DFT results

## thermal (plasma-free) ALD of Ru on Ru(0001), Ru(dmbd)(CO)₃ + O₃ chemistry, doses: 10 Pa for 2 s then 100 Pa for 10 s, with 5 s purges, dmbd: 2,3-dimethylbutadiene
a mean-field microkinetic model on rev-vdW-DF2 (worse than guessing on published processes) results
remark: this model missed its lab check; the model has no sink for the precursor's carbon, so any that stays limits growth; no growth of Ru, with solid RuO2 favoured; that may be false, as this functional puts deposition too far uphill
net areal density of Ru atoms added per cycle at 100 °C: 0.00 atoms/nm²